First-principles data

PET-OMat-S (machine-learned potential) run on gallium aluminum antimonide (Ga2AlSb3) (space group No. 44), (010) facet, 13.0 Å thick layer finished: surface energy σ = 0.44 J/m2
LDA run on SiO2, (110) surface slab, slab thickness of about 11 Å finished: theoretical minimum direct energy gap = 3.638 eV
PBE run on CuInSSe (11-20) surface (space group No. 160), 6.0 Å thick layer finished: ionization potential (IP) = 4.93 eV
r²SCAN run on yttrium scandium aluminum oxide (Y2ScAlO6) (space group No. 148), neutral vacant Sc site, 40 atoms/cell finished: theoretical largest spacing between adjacent energy levels near the Fermi level = 4.620 eV, theoretical energy gap between occupied and unoccupied states = 0.000 eV